{"compound": "SeBr3", "space_group": "Cm", "method": "HSE06+D3", "calculated band gap [eV]": 2.3}
{"compound": "tetragonal CoCuPt2", "space_group": "#123", "method": "HSE06", "calculated band gap [eV]": 0.0}
{"compound": "triclinic BiCu2Ni6SbSn4", "space_group": "#1", "method": "HSE06", "calculated band gap [eV]": 0.0}
{"compound": "tetragonal BiCaCs", "space_group": "#129", "system": "under 3 GPa", "method": "DD-RSH-CAM", "calculated band gap [eV]": 2.3}
{"compound": "monoclinic Co3FeNi3", "space_group": "#8", "method": "r2SCAN", "calculated band gap [eV]": 0.0}
{"compound": "tetragonal GeLi2RaSe4", "space_group": "#121", "system": "-0.8% uniaxial strain parallel to [100]", "method": "DD-r²SCANH", "calculated band gap [eV]": 2.9}
{"compound": "tetragonal Hg2InLiS2Se2", "space_group": "#81", "system": "biaxially strained by +2% in the (001) plane, cell otherwise fixed", "method": "HSE06", "calculated band gap [eV]": 1.5}
{"compound": "monoclinic NaS4Sn2Y", "space_group": "#10", "method": "r²SCAN50", "calculated band gap [eV]": 3.3}